When zinc-blende FeN [F-43m] (-1.6% uniaxial strain along [110]) is calculated with optB88-vdW, the density of states within about 0.2 eV of the Fermi energy is 0.622 states/eV per atom, the mean Fermi speed is 3.735 10⁵ m/s, the strain energy is 1.825 meV/atom and the uniaxial normal stress (compression negative) is -3.686 GPa.
When Fe3Co3PtNi5 [Pm] (under uniaxial strain of -2.4% in the [001] direction) is calculated with GGA-PBEsol, the theoretical bandgap is 0.00 eV.
When a 2D sheet of ordered Hf0.6Zr0.4S2 (uniaxial strain εxx = +1.5%, x ∥ shortest lattice vector) is calculated with RPBE, the IP is 6.39 eV.
When TiCu [Amm2] is calculated with r2SCAN meta-GGA, the longest Cu–X distance (X = first-shell neighbor) is 2.850 Å.
We ran revPBE+D3(BJ) on AgLi5AlSn [R3m] (ε = -2.4% along [0001], all other strain components zero) and found that its density of states within about 0.2 eV of the Fermi energy is 0.310 states/eV per atom.
When LaSiGeTaO8 [I-4m2] is calculated with PET-OMAD-S (machine-learned potential), the volume is 12.3 Å³ per atom.
When HfMnZn [Ama2] is calculated with PET-OMat-S (machine-learned potential) (remark: without LO-TO splitting), the ω_max(Γ) is 319 cm⁻¹.
When Au3Ag5 [Pm] (+2% uniaxial strain along [100]) is calculated with SevenNet-l3i5 (machine-learned potential), the volume is 18.2 Å³ per atom.
We ran r2SCAN meta-GGA on W2MoC3 [P-6m2] (under uniaxial strain of +2% in the [11-20] direction) and found that its density of states within about 0.2 eV of the Fermi energy is 0.167 states/eV per atom, its strain energy is 7.647 meV/atom and its uniaxial normal stress (compression negative) is 11.58 GPa.
When CaZrSi2 [Amm2] (biaxial ε∥ = +2%, (001) plane) is calculated with GGA-PBE, the density of states at the Fermi energy is 0.499 states/eV per atom and the mean Fermi speed is 3.984 10⁵ m/s.
We ran r2SCAN meta-GGA on Hf2ZrSiO8 [Cmmm] and found that its formation energy per atom is -3.50 eV per atom.
We ran PBE0 on Sr2PbTiO6 [P4mm] and found that its theoretical lowest direct bandgap is 3.219 eV.
When δ-niobium nitride is calculated with WC, the density of states within about 0.2 eV of the Fermi energy is 0.500 states/eV per atom and the mean Fermi speed is 8.185 10⁵ m/s.
When La2YAl3O9 [Cmmm] (biaxial ε∥ = +3%, (001) plane) is calculated with GGA-PBE, the cell length a is 5.508 Å, the b is 16.51 Å, the cell length c is 3.701 Å, the crystal density is 5.839 g/cm^3, the nearest-neighbor distance averaged over all atoms is 2.055 Å and the min. Al–1NN distance is 1.851 Å.
When Pb2AlTaO6 [P4/mmm] (shear strain of +3% between the [001] and [110] directions) is calculated with GGA-PBEsol (remark: doubtful: the differences between the cells may be largely numerical noise or rounding), the hole effective mass (harmonic mean over directions) is 0.454 m₀.
We ran GGA-PBE on Rb2CoSe2 [Ibam] (remark: not the ground state) and found that its density of states at the Fermi energy is 1.143 states/eV per atom, its spin polarization around the Fermi energy is -100 % and its largest atomic spin magnetic moment is 2.248 Bohr magnetons.